First-principles data

When the insertion channel of the gas-phase SiCl$_2$ + GaF$_3$ reaction leading to Ga(SiCl$_2$F)F$_2$ is calculated with ωB97X-D3(BJ), the Ga-F distance (reacting bond in the first reactant) is 1.73 Å, the Ga-F Mayer bond order (reacting bond in the first reactant) is 1.06 and the Hirshfeld charge on the Ga in the first reactant is 0.83 e.